Calculated properties

| Compound | Symmetry | System | Method | Remark | Surface energy [J m⁻²] | experiment |
|---|---|---|---|---|---|---|
| (130)-oriented orthorhombic CsLuHgTe3 surface | Cmcm, orthorhombic | - | r²SCAN+rVV10 | - | 0.36 | - |
| (010)-oriented monoclinic InGaAl2O6 surface | Cm, monoclinic | - | r²SCAN | - | 1.72 | - |
| (102)-oriented tetragonal ZrO2 surface | P4_2/nmc, tetragonal | - | r²SCAN | - | 1.46 | ZrO2 (tetragonal, P42/nmc): mean surface energy 0.9 J/m² (nanostructure, surface enthalpy, nanocrystalline samples, area from XRD crystallite size, oxide melt solution calorimetry) |
| (100)-oriented monoclinic BaWN3 surface | P2_1/c, monoclinic | - | r²SCAN | may be polar | 0.62 | - |
| (0001)-oriented hexagonal SrPd2Pt3 surface | P6/mmm, hexagonal | - | GGA-PBEsol | - | 1.79 | - |
| (1-12)-oriented triclinic Zr3SnO8 surface | P-1, triclinic | - | r²SCAN | - | 1.24 | - |
| (102)-oriented orthorhombic La2NiSb surface | Pnma, orthorhombic | - | r²SCAN+rVV10 | - | 1.12 | - |
| Ta5Mo | P4/mmm | (111) surface | r²SCAN | - | 2.85 | - |
| LaPd2GaSi | P4/nmm | (113) surface | r²SCAN | - | 1.25 | - |
| (201)-oriented monoclinic AuGe2Si21O48 surface | C2, monoclinic | - | r²SCAN | - | 1.42 | - |
| (110)-oriented tetragonal Ru4Al3B2 surface | P4/mmm, tetragonal | - | r²SCAN | - | 2.31 | - |
| (210)-oriented orthorhombic NbRhGe surface | Pnma, orthorhombic | - | r²SCAN | - | 2.00 | - |